DFT results

crystal & case & method & remark & C_Q (e²qQ/h) of ¹⁷O [MHz] \\
\hline
amorphous InGaZnO4 (cooled at 3 K/ps) & O atom (bonded to 1 Ga and 2 Zn at 1.84 to 1.91 Å), defect-free, quenched sample 4 & LAK on r2SCAN geometries & such values missed their lab check; a learned potential made the glass & 5.39 \\